Relaxed structures from a DFT study of Ga on Al's site next to N on O's site in Al2O3 (R-3c)

They can include metastable forms, forms that only their symmetry keeps from distorting, and reference structures, such as a clean host or a free molecule. Many lattices were held, and may come from another functional. Learned potentials proposed many of the starting structures, and made any amorphous part.

A supercell with the defect (75 Al, 1 Ga, 1 N and 113 O atoms, charge +3), relaxed in r2SCAN:
190
Lattice="4.7596 10.9917 -4.3321 7.1393 -9.6178 -4.3321 -11.8989 -1.374 -4.3321" pbc="T T T"
Al 0.007 0.009 -11.063
Al -2.388 1.379 -10.57
Al 2.394 1.388 -10.556
Al 0.01 -2.741 -10.519
O -3.107 -5.378 -9.752
O -0.923 -4.113 -9.755
O -3.106 -2.853 -9.758
O -0.732 1.252 -9.753
O -3.119 2.863 -9.754
O -0.939 4.13 -9.754
O -3.154 5.396 -9.763
O 1.654 -2.847 -9.743
O -0.726 -1.26 -9.745
O 4.033 -1.26 -9.741
O -3.293 -0.005 -9.747
O 1.459 -0.009 -9.749
O 6.247 0 -9.741
O 4.046 1.261 -9.724
O 1.643 2.855 -9.74
Al -4.757 -5.488 -8.905
Al 0 -5.496 -8.906
Al -2.384 -1.376 -8.896
Al 2.387 -1.37 -8.889
Al 7.124 -1.388 -8.902
Al -4.758 2.74 -8.896
Al 4.77 2.741 -8.898
Al -0.015 2.752 -8.918
Al -2.386 6.849 -8.897
Al -4.748 -8.225 -8.401
Al -2.384 -4.126 -8.418
Al 2.381 -4.128 -8.417
Al -4.761 -0.002 -8.408
Al 0.001 -0.001 -8.415
Al 4.756 -0.002 -8.4
Al -2.397 4.122 -8.428
Al 2.378 4.106 -8.426
Al 9.374 0.011 -8.311
Al -4.712 8.368 -8.295
O -3.824 -9.618 -7.583
O -6.399 -8.378 -7.57
O -1.64 -8.336 -7.575
O -4.031 -6.752 -7.579
O 0.743 -6.76 -7.582
O -6.224 -5.496 -7.583
O -1.454 -5.498 -7.589
O 3.314 -5.5 -7.585
O -4.035 -4.233 -7.584
O 0.734 -4.233 -7.573
O 5.492 -4.233 -7.587
O -6.429 -2.635 -7.558
O -1.655 -2.638 -7.575
O 3.097 -2.645 -7.561
O 7.873 -2.62 -7.595
O -3.839 -1.375 -7.572
O 5.671 -1.384 -7.577
O 10.431 -1.328 -7.609
O -6.41 -0.107 -7.568
O -1.64 -0.116 -7.551
O 3.1 -0.12 -7.567
O 7.8 -0.107 -7.552
O 10.285 1.437 -7.631
O -4.032 1.484 -7.58
O 0.725 1.476 -7.563
O 5.482 1.472 -7.561
O -6.212 2.744 -7.577
O 3.301 2.745 -7.574
O 8.081 2.716 -7.588
O -1.464 2.758 -7.605
O -4.037 4.013 -7.582
O 0.721 4.016 -7.588
O 5.502 3.974 -7.58
O -6.408 5.6 -7.591
O -1.68 5.617 -7.587
O 3.097 5.59 -7.578
O -3.898 6.882 -7.627
O 0.902 6.87 -7.576
O -6.406 8.12 -7.631
O -1.669 8.136 -7.574
O 0.912 -1.377 -7.55
O -3.993 9.789 -7.534
Al -2.395 1.395 -6.76
Al 2.387 1.38 -6.753
Al -7.113 -6.883 -6.745
Al -2.381 -6.861 -6.738
Al 2.392 -6.875 -6.744
Al -4.763 -2.76 -6.741
Al -0.009 -2.768 -6.748
Al 4.763 -2.756 -6.742
Al 9.506 -2.753 -6.732
Al -7.133 1.387 -6.729
Al 7.113 1.388 -6.705
Al 4.742 5.429 -6.742
Al -4.753 5.491 -6.731
Al -0.017 5.503 -6.749
Al -2.343 9.638 -6.707
Al 7.157 6.741 -6.367
Al 2.405 -9.623 -6.254
Al -4.769 -5.494 -6.261
Al 0.002 -5.531 -6.269
Al 4.76 -5.498 -6.261
Al -2.407 -1.389 -6.258
Al 2.39 -1.403 -6.251
Al 4.758 2.727 -6.253
Al -9.5 2.762 -6.256
Al 0.007 2.8 -6.291
Al 2.374 6.847 -6.26
Al 7.12 -1.378 -6.238
Al -7.08 -1.327 -6.24
Al -4.764 2.757 -6.248
Al -2.375 6.883 -6.247
O -0.977 1.486 -5.451
O 4.156 -9.78 -5.425
O 1.677 -8.156 -5.405
O 6.417 -8.089 -5.387
O -0.921 -6.883 -5.412
O 3.855 -6.886 -5.419
O -3.124 -5.622 -5.42
O 1.664 -5.637 -5.442
O 6.412 -5.595 -5.414
O -0.755 -4.06 -5.428
O -5.505 -4.012 -5.414
O 4.029 -4.012 -5.419
O -3.318 -2.761 -5.418
O -8.066 -2.74 -5.368
O 6.213 -2.749 -5.41
O -0.743 -1.572 -5.36
O -10.184 -1.463 -5.384
O -5.475 -1.481 -5.402
O 4.029 -1.493 -5.4
O -7.851 0.121 -5.401
O -3.079 0.11 -5.389
O 1.694 0.067 -5.365
O 6.409 0.108 -5.392
O -10.437 1.387 -5.419
O -5.667 1.377 -5.406
O 3.833 1.364 -5.407
O -7.858 2.641 -5.416
O 1.64 2.621 -5.408
O 6.41 2.631 -5.406
O -3.125 2.65 -5.409
O -5.492 4.248 -5.416
O 4.029 4.218 -5.414
O -0.735 4.255 -5.428
O -3.306 5.514 -5.423
O 1.454 5.497 -5.416
O 6.216 5.484 -5.42
O 4.027 6.749 -5.415
O -0.723 6.769 -5.423
O 1.734 8.395 -5.399
O 1.432 -2.742 -5.34
Ga -0.066 0.067 -4.763
Al 4.773 -8.235 -4.557
Al -2.432 -4.154 -4.587
Al 2.388 -4.162 -4.626
Al -4.749 0.007 -4.568
Al 4.768 -0.007 -4.573
Al -2.381 4.138 -4.584
Al 2.372 4.125 -4.576
Al -9.483 0.069 -4.543
Al 4.715 8.138 -4.444
Al 2.388 -6.903 -4.104
Al -0.057 -2.965 -4.102
Al -4.781 -2.756 -4.094
Al 4.76 -2.752 -4.096
Al -7.116 1.382 -4.079
Al -2.389 1.407 -4.092
Al 2.413 1.4 -4.098
Al -0.001 5.505 -4.101
Al 4.758 5.453 -4.094
O 3.147 -5.413 -3.284
O 0.94 -4.279 -3.315
O -1.694 -2.903 -3.274
O -4.03 -1.269 -3.252
O 0.931 4.137 -3.26
O 3.114 5.397 -3.251
O 3.081 -2.842 -3.236
O -6.195 0.007 -3.238
O -1.366 -0.019 -3.231
O 3.309 0.02 -3.241
O -3.999 1.247 -3.226
O 0.784 1.24 -3.218
O -1.63 2.858 -3.247
O 3.116 2.872 -3.246
Al -2.4 -1.397 -2.488
N 0.595 -1.945 -2.398
Al 0.007 2.829 -2.403
Al 2.582 -1.315 -2.336
Al 0.095 0.223 -1.884
O -0.479 -1.499 -1.473
O 1.433 -2.664 -1.366
